Computed values

crystal & space group & system & functional & remark & result \\
\hline
BaPd6Si4 & P-6m2 & As-for-Si substitution (8-fold site), 1 in 12 & BEEF-vdW & - & substitution energy E_sub 0.36 eV \\
Si3Ge5 & Cm & - & Tersoff (force field) & - & mixing energy relative to Si and Ge in the P63/mmc structure 8.275 meV per atom \\
CaCuSn & P31m & neutral Ca self-interstitial, 27-atom cell & rev-vdW-DF2 & - & electronic DOS in a window of about ±0.4 eV centered on the Fermi energy 0.457 states/eV per atom \\
Ca2Co4Ge3P & P4mm & neutral Co vacancy (next to 4 Ge), 40-atom cell, from the pure elements & r2SCAN+rVV10 & doubtful: it includes the strain energy of another functional's geometry & formation energy E_f 0.87 eV \\
IrRh3(110) slab & Pmmm & 8.8 Å film & HSEsol+SOC & - & computed bandgap energy 0.00 eV \\
Mg6PtAg2 & P-3m1 & - & r²SCAN & - & lattice parameter a 4.702 Å; unit cell dimension c 8.742 Å; ρ 5.522 g cm⁻³; average nearest-neighbour interatomic distance 2.742 Å; min. internuclear distance 2.634 Å \\
CuRh2Zr & Fm-3m & neutral Cu-site vacancy, 32-atom cell & PBEsol & - & electronic DOS in a window of about ±0.4 eV centered on the Fermi energy 0.682 states/eV per atom \\
CaCoS2O8 & C2/m & - & LDA & - & maximum spin magnetic moment on a single atom 2.651 μ_B \\
WV2O6 & P42/mnm & Sn substituting for W, 1 in 4 & r²SCAN & - & lattice parameter a 4.591 Å; unit cell dimension c 8.976 Å; average distance from the impurity site to the 6 nearest atoms 2.064 Å; atomic volume change ΔΩ/Ω_0 -0.090 % \\
CoCrAs2 & Pmn21 & (100) surface, 10.4 Å film & r²SCAN & doubtful & work function 4.61 eV \\
Ru5ScV4(110) slab & P4/mmm & 4.2 Å film & PBEsol & - & work function 4.47 eV \\
GeLa2MgO6 & R-3 & Re-for-Ge substitution, 1 in 4 & HSE06 & doubtful: two programs disagree under PBEsol & substitution energy E_sub 1.39 eV \\